Computed values

| compound | case | method | remark | Hirshfeld magnetic moment of Ca [μ_B] | total magnetisation [μ_B] |
|---|---|---|---|---|---|
| single calcium adatom on a suspended pristine graphene membrane | adatom at its binding site | r2SCAN+rVV10 | the spin state depends on the k-mesh | 0.89 | 1.62 |